compound	system	functional	remark	result
amorphous InGaZnO$_4$ generated with a cooling rate of 270 K/ps	O atom (neighbours Ga at 1.93 Å (which has 5 O), Zn at 2.04 Å (4 O), In at 2.19 Å (6 O), In at 2.22 Å (6 O)), defect-free, melt-quenched sample 4	r²SCAN	not checked against measurements; a learned potential made the glass	initial-state O 1s binding-energy shift (relative to its element's mean in the defect-free film) 0.43 eV
amorphous Ga-Zn oxide (Ga:Zn = 5:1)	O atom (bonded to 1 Ga and 2 Zn; to 1 Ga and 3 Zn without the defect; 1.61 Å from the defect) at interstitial H (charge +1; as a hydroxyl; nearest metals Zn at 2.4 Å, Ga at 2.6 Å, Ga at 2.6 Å, Zn at 2.8 Å and Zn at 2.8 Å)	r²SCAN	not checked against measurements; a learned potential made the glass; without the cell's charged background, about 0.2 eV higher per unit of positive charge; with the core hole its sign may differ	initial-state O 1s binding-energy shift (relative to its element's mean in the defect-free film) -0.38 eV; initial-state O 1s binding-energy shift (relative to the same atom without the defect) 0.08 eV
amorphous indium gallium zinc oxide with an atomic ratio of In:Ga:Zn = 1:1:2	O atom (bonded to 1 In, 1 Ga and 2 Zn; to 2 In and 2 Zn without the defect; 3.16 Å from the defect) at an O vacancy holding one H (charge -1; as H on metal; the missing O was bonded to 1 In and 2 Zn; nearest metals Zn at 1.9 Å, Zn at 2.3 Å, Zn at 2.9 Å, In at 2.9 Å and Zn at 3.3 Å)	r²SCAN	not checked against measurements; a learned potential made the glass; it may ionize in a larger cell; metals trap two of the electrons, and in HSE06 such forms are almost never as stable as charge +1; includes a lasting rearrangement of the glass; without the cell's charged background, about 0.2 eV higher per unit of positive charge; with the core hole its sign may differ	initial-state O 1s binding-energy shift (relative to its element's mean in the defect-free film) 0.10 eV; initial-state O 1s binding-energy shift (relative to the same atom without the defect) 0.06 eV
amorphous indium gallium zinc oxide with an atomic ratio of In:Ga:Zn = 4:1:1	O atom (bonded to 2 In and 1 Ga; 3.43 Å from the defect) at an O vacancy (charge +2; the missing O was bonded to 2 In and 1 Ga; nearest metals In at 2.1 Å, In at 2.2 Å, Ga at 2.2 Å, In at 3.2 Å and In at 3.9 Å)	r²SCAN	not checked against measurements; a learned potential made the glass; without the cell's charged background, about 0.2 eV higher per unit of positive charge; with the core hole its sign may differ	initial-state O 1s binding-energy shift (relative to its element's mean in the defect-free film) -0.27 eV; initial-state O 1s binding-energy shift (relative to the same atom without the defect) 0.06 eV
amorphous indium gallium zinc oxide with an atomic ratio of In:Ga:Zn = 2:2:1	O atom (bonded to 1 Ga and 2 Zn; 3.99 Å from the defect) at interstitial H (charge +1; as a hydroxyl; nearest metals Ga at 2.3 Å, Ga at 2.5 Å, Zn at 2.6 Å, In at 2.7 Å and Zn at 3.2 Å)	r²SCAN	not checked against measurements; a learned potential made the glass; without the cell's charged background, about 0.2 eV higher per unit of positive charge; with the core hole its sign may differ	initial-state O 1s binding-energy shift (relative to its element's mean in the defect-free film) 0.19 eV; initial-state O 1s binding-energy shift (relative to the same atom without the defect) 0.06 eV
amorphous In-Ga-Zn oxide (In:Ga:Zn = 10:1:1)	O atom (bonded to 3 In; 3.48 Å from the defect) at an O vacancy holding one H (charge -1; as H on metal; the missing O was bonded to 4 In; nearest metals In at 2.2 Å, In at 2.4 Å, In at 2.5 Å, In at 2.6 Å and In at 2.6 Å)	r²SCAN	not checked against measurements; a learned potential made the glass; it may ionize in a larger cell; metals trap two of the electrons, and in HSE06 such forms are almost never as stable as charge +1; without the cell's charged background, about 0.2 eV higher per unit of positive charge; with the core hole its sign may differ	initial-state O 1s binding-energy shift (relative to its element's mean in the defect-free film) -0.24 eV; initial-state O 1s binding-energy shift (relative to the same atom without the defect) -0.26 eV